Calculated properties

Formula; System; Method; Remark; Result
InGaZnO₄ (amorphous, initially bare) after 2-for-1 substitution of Cl for O at 7.7 O sites per square nanometer; removal of one surface atom as GaCl3(g), 1.16 nm² supercell; RPBE//r2SCAN+rVV10; "not checked against measurements; a rebuilt layer, which a real surface needn't reach; an upper bound; one patch of a glass that a learned potential made"; removal energy (at the easiest site found, with any ligands taken from the surface) 0.57 eV
interstitial Cu atom in organosilicate glass (SiCOH) with CH3:Si = 1:1; net charge -1, mean of per-cell minimum-energy sites; r2SCAN; "this method missed its lab check; the glass is a bond-switching model"; distance from Cu to its nearest atom 1.65 Å
clean Ru(0001); "tetrakis(dimethylamido)hafnium adsorbed on a full inhibitor layer of pyridine (bound by pyridine → pyridine*; 2.5 per nm²), less one molecule per cell,, surface cell area 1.57 nm²"; transition-state theory on optB88-vdW//r2SCAN+rVV10; "not checked against measurements; with estimated vibrations"; "Arrhenius activation energy of molecular desorption (250 °C) 1.16 eV; log10 of the rate constant of molecular desorption in s⁻¹ (150 °C) 5.3; log10 of the rate constant of molecular desorption in s⁻¹ (250 °C) 8.0; log10 of the rate constant of molecular desorption in s⁻¹ (350 °C) 9.7"
fluorine-terminated m-HfO₂(-111) with a F surface density of 18.3 nm⁻²; ligand transfer F* + Sn(acac)2 → acac* + SnF(acac), which hands acac to a top Hf atom (originally bonded to 5 F and 3 O), 1.31 nm² supercell; ωB97M-V//r2SCAN+rVV10; "r2SCAN+rVV10 missed its lab check on barriers; a lower path may exist; crowded by its periodic images; the starting site has a lower form; the surface is metastable, as it has a lower form"; "activation barrier (from the adsorbed state) 0.23 eV; transition-state energy (relative to the separated reactants) -0.67 eV; reverse barrier (from the adsorbed products) 1.40 eV"